Simulation summary

Sn₂Ge₆TeSSe₆ (Cm, #8) / PBE+rVV10L (remark: doubtful: it includes the strain energy of another functional's geometry) / mixing energy relative to SnGe₃SSe₃ and SnGe₃TeSe₃ in the Pm structure: 2.142 meV/atom